Calculated properties

## Hf2Zr7 (space group P-62m), Ti incorporated on the Zr sublattice (11-fold site), 1/21 substitution
r2SCAN results
D(E) averaged from about 0.4 eV below to about 0.4 eV above E_F: 1.049 states/eV per atom